DFT results

| Compound | System | Method | Remark | Number of orders of magnitude by which the uptake rate on bare Si exceeds that on HfO2 at 400 °C |
|---|---|---|---|---|
| clean silicon (100) with p(2×2) buckled dimers versus amorphous HfO2 with OH groups at a density of 6.7 nm⁻² | initial uptake of BCl3 with no inhibitor, under 10 Pa of precursor | transition-state theory on r2SCAN+rVV10 (no better than guessing on published processes) | this method missed its lab check on sticking probabilities; first steps on ideal surfaces, not a film's selectivity; one patch of a glass that a learned potential made; this approach missed its lab check on selectivity; uptake on HfO2 may be too high; uptake on bare Si may be too high | -0.1 |